According to HSE06, a substitutional zirconium impurity at the aluminum site (Zr<sub>Al</sub>) in w-AlN (charge 0, spin 1/2, about Cs symmetry, nucleus: Al with 4 N at 1.87 to 1.92 Å, 2.95 Å from the atom with the most spin, mean of 2 alike) (remark: the isotropic part lacks core polarization) has an isotropic ²⁷Al hyperfine coupling a of 5.18 MHz and an axial ²⁷Al hyperfine coupling b (A∥ = a + 2b) of -0.58 MHz.